Computed values

tellurobismuthite (bismuth(III) telluride), Bi-site K by r²SCAN+rVV10 → nearest-neighbour K–Te distance, charge state 0 3.30 Å, magnitude of the K displacement from its lattice site for defect charge 0 0.31 Å, nearest-neighbour K–Te distance, charge state -2 3.28 Å, magnitude of the K displacement from its lattice site for defect charge -2 0.04 Å